DFT results

Calculations on gaseous Mo(NtBu)2H⁻ (triplet, anion of: bis(tert-butylimido)hydridomolybdenum) with ωB97X-D3(BJ) (remark: a ground state's spin is unsure) yield a Mo–N distance (center to ligand) of 1.784 Å, a Mo–H distance (center to ligand) of 1.784 Å, a θ(H–Mo–N) of 115 deg and a θ_N-Mo-N of 131 deg.